{"compound": "trigonal Ba3FeSb2O6(10-10) surface", "space_group": "P-3m1, trigonal", "system": "5.0 Å thick film", "method": "MACE-MPA-0 (machine-learned potential)", "remark": "not the ground state", "surface formation energy [J m⁻²]": 0.67}